DFT results

## monoclinic HfO$_{2}$, missing O atom complexed with a Mg-on-Hf substitution
DFT (r2SCAN) results
remark: the host may rearrange around Mg_Hf–v_O(+2)
transition level above valence band (+2/0): 0.13 eV

## HgBeTe2 [I-42d], interstitial Te
hybrid DFT (HSE06) results
transition level above valence band (+2/+1): 0.27 eV
transition level below conduction band (+2/+1): 1.64 eV
transition level above valence band (+1/0): 0.51 eV
transition level below conduction band (+1/0): 1.40 eV
transition level above valence band (0/-2): 1.80 eV
transition level below conduction band (0/-2): 0.10 eV

## 4H-SiC [P6$_{3}$mc], F-on-C substitution complexed with a Be-on-Si substitution
DFT (r2SCAN) results
transition level above valence band (+1/-1): 1.57 eV

## CoPSe [Pbca], H interstitial
r2SCAN with HSE06 band edges results
transition level above valence band (+1/0): 1.43 eV
transition level below conduction band (+1/0): 0.04 eV